[DFT-r2SCAN] InLa5Se8 (I-4): powder d = 15.0 pm/V, largest d with pump and harmonic polarised alike = 20.5 pm/V, Miller ratio = 0.025 pm/V
[DFT-r2SCAN] BLa3O9W (P63), at 600 K: lattice thermal conductivity = 1.1 W/(m K), isotopically pure lattice thermal conductivity = 1.1 W/(m K), lattice thermal conductivity in 100 nm grains = 1.0 W/(m K), lattice thermal diffusivity = 0.38 mm²/s, isochoric heat capacity = 2.77 MJ/(m³ K), heat capacity weighted anharmonic linewidth percent of frequency = 7.4